Simulation summary

Task: estimate the TASK result for KBTiO₄ (I-4) (remark: doubtful).
Answer: directional harmonic mean hole mass ⟨1/mh*⟩⁻¹ 2.237 m0

Task: estimate the HSE12 result for Rb₄Li₂BiSb (Amm2) (+3% uniaxial strain along [001]) (remark: without LO-TO splitting).
Answer: top zone-centre optical mode 417 cm^-1

Q: What does SevenNet-l3i5 (machine-learned potential) give for RbLiI₂O₆ (Pm)?
A: The bulk modulus B is 10 GPa.

Q: What does DD-RSH-CAM give for hexagonal boron nitride (+1% uniaxial strain along [11-20])?
A: The calculated band gap is 6.5 eV.
When unstrained BN (hexagonal, P63/mmc) is measured, the band gap is 6.0 eV.

Task: estimate the r²SCAN result for ScPdCuGe₂ (I-4m2) (remark: without LO-TO splitting).
Answer: top zone-centre optical mode 302 cm^-1

Task: estimate the LDA result for CaCo₂SiP (I4mm).
Answer: DOS near EF (about ±0.2 eV) 0.584 states/eV per atom

Task: estimate the r2SCAN+rVV10 result for MnCu₄In (F-43m).
Answer: cell volume per atom 14 Å^3/atom

Task: estimate the r2SCAN0 result for AuCuAl₂Se₄ (I-4) (+1.12% shear strain between [100] and [001]).
Answer: calculated minimum vertical band gap 2.658 eV

Task: estimate the r²SCAN result for HgZn₂Sn₂Te₅ (Imm2) (remark: without LO-TO splitting).
Answer: top zone-centre optical mode 130 cm^-1

Task: estimate the HSE result for In₄GaP₅ (I-4).
Answer: calculated minimum vertical band gap 1.585 eV
As measured, Ga0.2In0.8P (alloy, F-43m) has a band gap of 1.54 eV (single crystal, 300 K, direct, absorption).

Q: What does MACE-MPA-0 (machine-learned potential) give for CsBaN₃O₆ (R3)?
A: The bulk modulus B is 20 GPa.

Q: What does HISS give for Rh₂Cu₃ (I4/mmm) (at 4 GPa) (remark: doubtful: it relaxed to a cell whose proportions differ from the given one's by over 8%)?
A: The net magnetic moment μ is 0.5 Bohr magnetons per atom.

Task: estimate the HSE06+D3 result for Cu₂C₄N₂H₄IBr (P1).
Answer: average distance from I to its 3 nearest neighbors 2.626 angstrom

Q: What does PBEsol+D3 give for KLi₂P (Pmmn)?
A: The calculated band gap is 1.1 eV.

Task: estimate the PET-OMAD-S (machine-learned potential) result for Mg₃Pd₂Cu (P4/mmm).
Answer: wavenumber of the lowest-lying optical phonon at the Brillouin zone centre (negative if imaginary) 91.21 cm^-1

Task: estimate the PBEsol+DMFT result for FeB-type TiSi (Pnma).
Answer: maximum long-time d-shell magnetic moment in the paramagnetic phase 0.096 Bohr magnetons, largest instantaneous d-shell moment m_inst 1.638 Bohr magnetons and ratio of the quasiparticle effective mass to the band mass 1.137